Calculations on a Zn atom (bonded to 4 O; 3.18 Å from the defect) at an O vacancy holding one H (charge +1; as H on metal; the missing O was bonded to 2 In, 1 Ga and 1 Zn; nearest metals In at 2.0 Å, Zn at 2.1 Å, Ga at 2.2 Å, In at 2.8 Å and Zn at 3.2 Å) in a-InGaZnO₄ with DFT-r2SCAN (remark: such values missed their lab check; a learned potential made the glass; the sign means little, as η is near 1) yield a ⁶⁷Zn quadrupole coupling C_Q (eQV_zz/h) of 21.6 MHz and a η (EFG) of 0.90.
With r2SCAN with semicore states, we obtain for a Zn atom (bonded to 4 O at 1.92 to 2.06 Å) in amorphous In-Ga-Zn-O (In:Ga:Zn = 1:1:2) (quenched structure 5, no defects) (remark: such values missed their lab check; a learned potential made the glass) a ⁶⁷Zn quadrupole coupling C_Q (eQV_zz/h) of 30.1 MHz.
Calculations on a Zn atom (bonded to 4 O; 2.99 Å from the defect) at an O vacancy (charge +2; the missing O was bonded to 2 In and 2 Zn; nearest metals Zn at 1.8 Å, Zn at 2.4 Å, In at 2.6 Å, Zn at 2.6 Å and In at 2.7 Å) in amorphous In-Zn-O with In:Zn = 1:3 with HSE06 on r2SCAN geometries (remark: such values missed their lab check; a learned potential made the glass) yield a ⁶⁷Zn quadrupole coupling C_Q (eQV_zz/h) of 19.0 MHz.
Calculations on a Zn atom (with a share of the trapped electrons; neighbours O at 1.99, 2.01 and 2.05 Å; nearest metal Zn at 2.64 Å; 1.55 Å from the defect) at an O vacancy (charge 0; the missing O was bonded to 1 In and 3 Zn; nearest metals Zn at 1.5 Å, Zn at 1.7 Å, Zn at 1.7 Å, Zn at 2.7 Å and In at 3.0 Å) in amorphous In-Zn oxide (In:Zn = 1:1) with HSE06 on r2SCAN geometries (remark: such values missed their lab check; a learned potential made the glass; it may ionize in a larger cell; includes a lasting rearrangement of the glass) yield a ⁶⁷Zn quadrupole coupling C_Q (eQV_zz/h) of -4.1 MHz and a η (EFG) of 0.71.
With DFT-r2SCAN, we obtain for a Zn atom (bonded to 4 O at 1.90 to 2.07 Å) in amorphous In-Ga-Zn-O (In:Ga:Zn = 1:1:4) (quenched structure 4, no defects) (remark: such values missed their lab check; a learned potential made the glass) a ⁶⁷Zn quadrupole coupling C_Q (eQV_zz/h) of -24.4 MHz and a η (EFG) of 0.82.
With HSE06 on r2SCAN geometries, we obtain for a Zn atom (bonded to 5 O; 2.47 Å from the defect) at interstitial H (charge -1; as a hydroxyl; nearest metals Zn at 2.5 Å, Ga at 2.5 Å, In at 2.7 Å, In at 2.8 Å and Ga at 3.0 Å) in amorphous In-Ga-Zn-O (In:Ga:Zn = 3:2:1) (remark: such values missed their lab check; a learned potential made the glass; metals trap two of the electrons, and in HSE06 such forms are almost never as stable as charge +1) a ⁶⁷Zn quadrupole coupling C_Q (eQV_zz/h) of -16.8 MHz.
Calculations on a Zn atom (bonded to 4 O; 3.96 Å from the defect) at an O vacancy (charge +2; the missing O was bonded to 1 In and 3 Zn; nearest metals Zn at 2.0 Å, Zn at 2.0 Å, Zn at 2.3 Å, In at 2.7 Å and In at 3.3 Å) in amorphous In-Zn-O with In:Zn = 2:1 with LAK on r2SCAN geometries (remark: such values missed their lab check; a learned potential made the glass) yield a ⁶⁷Zn quadrupole coupling C_Q (eQV_zz/h) of -22.5 MHz.